DFT results

crystal; case; theory; shortest oxygen-tungsten distance [angstrom]; Bader charge of the O solute [e]; segregation-induced normal expansion of the grain boundary, relative to the undecorated boundary [angstrom]
O segregated to the Σ3 (112)[1-10] coherent twin STGB in body-centred cubic W; interstitial, 2.71 solute atoms per nm²; r²SCAN; 2.03; -1.34; 0.11